Computed values

Calculations on hexagonal IrGe2 (space group P6/mmm) with PET-OMat-S (machine-learned potential) (remark: without LO-TO splitting) yield a top zone-centre optical mode of 196 cm-1.
Calculations on NbTi2Mo5 (space group I4/mmm) with HISS yield a theoretical band-gap energy of 0.00 eV.
Calculations on tetragonal Ga4PAs2Sb (space group I-4) with r2SCAN meta-GGA yield a volume per atom of 23.5 A^3/atom.
With rSCAN, we obtain for tetragonal CaPdNiP2 (space group I-4m2) (+3.6% [001] uniaxial strain) a density of states within about 0.2 eV of the Fermi energy of 0.471 states/eV per atom.